First-principles data

| compound | space group | system | method | remark | result |
|---|---|---|---|---|---|
| Sr2MnAsO6 | I4/m, #87 | neutral vacant O site (site 1 of 2), 40-atom cell | r²SCAN | - | computed ε(lowest unoccupied) − ε(highest occupied) 0.000 eV |
| GeSi3C3Sn | P3m1, #156 | neutral vacant Sn site (site 1 of 2), 48-atom cell, from the pure elements | r²SCAN | - | defect formation enthalpy ΔH_f 3.82 eV |
| Ca3Al2O6 | I4/mmm, #139 | (101)-oriented surface, 7.2 Å film | GGA-PBEsol | - | surface energy per unit area 0.99 J m-2 |
| Mg4Zr5 | I4/mmm, #139 | (100)-oriented surface, 9.4 Å film | LDA | - | density of electronic states g(E) within roughly 0.2 eV on either side of the Fermi level 1.236 states/eV per atom |
| ScGeO | P4/nmm | (100) surface, 7.4 Å film | mBEEF | doubtful: it includes the strain energy of another functional's geometry | surface energy per unit area 1.13 J m-2 |
| Sc2ZnAl | P4/mmm, #123 | - | mBEEF | - | density of electronic states g(E) within roughly 0.2 eV on either side of the Fermi level 0.556 states/eV per atom; mean Fermi velocity ⟨v_F⟩ 3.860 10⁵ m/s |
| SrAgBi | P63mc, #186 | (11-20)-oriented surface, 9.8 Å film | GGA-PBEsol | - | valence band maximum below the vacuum level 3.58 eV |
| monoclinic GaTe | C2/m | Hg substituting for Ga (site 1 of 3), 1 in 18 | HSE06+D3(BJ) | - | M_tot per cell 1 μ_B; maximum local spin moment 0.220 μ_B |